[r2SCAN] InGaZnO₄ quenched into the amorphous state at 3 K ps⁻¹, Zn atom (bonded to 4 O; 3.79 Å from the defect) at an O vacancy holding one H (charge -1; as H on metal; the missing O was bonded to 1 In and 2 Ga; nearest metals Ga at 1.6 Å, In at 1.6 Å, Ga at 2.2 Å, In at 3.1 Å and Ga at 3.6 Å) (remark: such values missed their lab check; a learned potential made the glass; metals trap two of the electrons, and in HSE06 such forms are almost never as stable as charge +1): quadrupole coupling C_Q of ⁶⁷Zn = 24.0 MHz, field-gradient asymmetry η = 0.64
[HSE06 on r²SCAN geometries] amorphous indium gallium zinc oxide with an atomic ratio of In:Ga:Zn = 1:3:2, Zn atom (bonded to 5 O and 1 H; to 6 O without the defect; 2.12 Å from the defect) at an O vacancy holding one H (charge +1; as H on metal; the missing O was bonded to 1 Ga and 3 Zn; nearest metals Ga at 1.7 Å, Zn at 2.1 Å, Zn at 2.1 Å, Zn at 2.3 Å and Ga at 3.0 Å) (remark: such values missed their lab check; a learned potential made the glass): quadrupole coupling C_Q of ⁶⁷Zn = 14.3 MHz